Computed values

With DFT-r2SCAN, we obtain for GdPdSi (Pmmn) an average net Bader charge per Gd atom of 1.58 e, an average net Bader charge per Pd atom of -1.07 e and an average net Bader charge per Si atom of -0.51 e.

With DFT-r2SCAN, we obtain for HoMoO4Cl (C2/m) an average net Bader charge per Ho atom of 2.27 e, an average net Bader charge per Mo atom of 2.77 e, an average net Bader charge per O atom of -1.08 e and an average net Bader charge per Cl atom of -0.74 e.

With DFT-r2SCAN, we obtain for Sr3Ni4Ge4 (I-43m) an average net Bader charge per Sr atom of 1.32 e, an average net Bader charge per Ni atom of -0.33 e and an average net Bader charge per Ge atom of -0.66 e.

Calculations on BaMoO3 (P4/mmm) with r²SCAN+U yield an average net Bader charge per Ba atom of 1.58 e, an average net Bader charge per Mo atom of 2.30 e and an average net Bader charge per O atom of -1.29 e.

Calculations on Sc5RuIn4 (P4/mmm) with DFT-r2SCAN yield an average net Bader charge per Sc atom of 1.34 e, an average net Bader charge per Ru atom of -1.93 e and an average net Bader charge per In atom of -1.20 e.

Calculations on KYCu2O4 (P4/mmm) with r²SCAN+U yield an average net Bader charge per K atom of 0.82 e, an average net Bader charge per Y atom of 2.24 e, an average net Bader charge per Cu atom of 1.03 e and an average net Bader charge per O atom of -1.28 e.

With r²SCAN+rVV10, we obtain for K6ZnS4 (P63mc) an average net Bader charge per K atom of 0.78 e, an average net Bader charge per Zn atom of 0.87 e and an average net Bader charge per S atom of -1.39 e.

With DFT-r2SCAN, we obtain for Y2RhGa2 (C2/m) an average net Bader charge per Y atom of 1.63 e, an average net Bader charge per Rh atom of -1.44 e and an average net Bader charge per Ga atom of -0.91 e.